{"formula": "AlN", "case": "(10-10) surface plane, 5.4 Å film", "xc": "HSE06@PBE", "ionization potential [eV]": 6.60, "experimental value": "AlN (P63mc): ionisation energy = 9.5 eV (air-exposed epitaxial film, unchanged after sputter and anneal, synchrotron ARUPS)"}
{"formula": "CdHgSe2", "sg": "P3m1, No. 156", "case": "(11-20) surface plane, 8.7 Å film", "xc": "PBEsol", "ionization potential [eV]": 5.63}